| Formula | Symmetry | Case | Method | Remark | Result |
|---|---|---|---|---|---|
| InAu2Sb | Pm, monoclinic | +1.5% uniaxial strain along [010] | HSEsol+SOC | doubtful: it relaxed to a cell whose proportions differ from the given one's by over 8% | calculated band gap 0.00 eV |
| ordered Nb2Si0.5Ge0.5C | P-6m2, hexagonal | - | DFT-PBEsol | - | electrical resistivity at 300 K 20.0 micro-ohm cm |
| Re3SnGe2 | P6/mmm, hexagonal | - | rSCAN | doubtful | electronic DOS in a window of about ±0.2 eV centered on the Fermi energy 0.774 states/eV per atom |
| HfGeSe4 | I41/a, tetragonal | - | DFT-PBEsol | - | V/N 22.3 A^3/atom |
| Cu3Au3As2 | Fmmm, orthorhombic | - | optB88-vdW | doubtful | direction-averaged hole mass mh (harmonic mean) 0.568 m_e |
| ordered CuGaS0.5Se1.5 | C2, monoclinic | - | DFT (r2SCAN) | doubtful | ε(0) 11.3 |
| LiAg5In2Al4Se12 | I-4, tetragonal | - | hybrid DFT (HSE06) | - | V/N 25.7 A^3/atom |
| Hg3Zn5S7Se | P3m1 | - | DFT (r2SCAN) | - | conduction-band effective mass 0.13 m_e |